Simulation summary

## CoSi2(001)/Pca2_1-Hf0.5Zr0.5O2(001)/CoSi2(001) junction in short circuit with Si termination of both electrodes, 8 cation planes thick, ordered alloy, fluorite-type CoSi2 strained to fit the film, abrupt single-domain model, polarization counted from cubic fluorite, with 1/2 N added for each outermost cation at its top interface, polarized away from the top interface, planes counted from the interface that the polarization points away from
r2SCAN+rVV10 results
remark: not checked against measurements; the electrode is strained by up to 5.1%
out-of-plane polar cation–anion displacement in cation layer 2: 0.30 Å
out-of-plane polar cation–anion displacement in cation layer 3: 0.31 Å
out-of-plane polar cation–anion displacement in cation layer 4: 0.31 Å
out-of-plane polar cation–anion displacement in cation layer 5: 0.31 Å
out-of-plane polar cation–anion displacement in cation layer 6: 0.31 Å
out-of-plane polar cation–anion displacement in cation layer 7: 0.30 Å

## polar o-phase (Pca21) ZrO2(001) with CoAl(110) top and bottom contacts shorted together, 8 cation planes thick, CsCl-type CoAl strained to fit the film, abrupt single-domain model, polarization counted from cubic fluorite, polarized from bottom to top, with one O moved from the film's outermost layer into the electrode at the bottom interface, one per 80 Å², neutral cell, planes counted from the interface that the polarization points away from
r2SCAN+rVV10 results
remark: not checked against measurements; the electrode is strained by up to 6.5%
out-of-plane polar cation–anion displacement in cation layer 2: 0.34 Å
out-of-plane polar cation–anion displacement in cation layer 3: 0.35 Å
out-of-plane polar cation–anion displacement in cation layer 4: 0.35 Å
out-of-plane polar cation–anion displacement in cation layer 5: 0.35 Å
out-of-plane polar cation–anion displacement in cation layer 6: 0.36 Å
out-of-plane polar cation–anion displacement in cation layer 7: 0.38 Å

## a shorted capacitor of polar (Pca21) Hf0.5Zr0.5O2 (001) between Ta(110) electrodes, 8 cation planes thick, ordered alloy, bcc Ta strained to fit the film, abrupt single-domain model, polarization counted from cubic fluorite, polarized from bottom to top, with one O moved from the film's outermost layer into the electrode at the top interface, one per 79 Å², neutral cell, planes counted from the interface that the polarization points away from
r2SCAN+rVV10 results
remark: not checked against measurements
out-of-plane polar cation–anion displacement in cation layer 2: 0.29 Å
out-of-plane polar cation–anion displacement in cation layer 3: 0.30 Å
out-of-plane polar cation–anion displacement in cation layer 4: 0.31 Å
out-of-plane polar cation–anion displacement in cation layer 5: 0.31 Å
out-of-plane polar cation–anion displacement in cation layer 6: 0.32 Å
out-of-plane polar cation–anion displacement in cation layer 7: 0.32 Å

## a shorted capacitor of polar (Pca21) Hf0.5Zr0.5O2 (001) between Mo(110) electrodes, 8 cation planes thick, ordered alloy, bcc Mo strained to fit the film, abrupt single-domain model, polarization counted from cubic fluorite, with Nb in place of the metal of the electrode's first plane at its top interface, polarized toward the top interface, planes counted from the interface that the polarization points away from
r2SCAN+rVV10 results
remark: not checked against measurements
out-of-plane polar cation–anion displacement in cation layer 2: 0.26 Å
out-of-plane polar cation–anion displacement in cation layer 3: 0.27 Å
out-of-plane polar cation–anion displacement in cation layer 4: 0.27 Å
out-of-plane polar cation–anion displacement in cation layer 5: 0.28 Å
out-of-plane polar cation–anion displacement in cation layer 6: 0.28 Å
out-of-plane polar cation–anion displacement in cation layer 7: 0.28 Å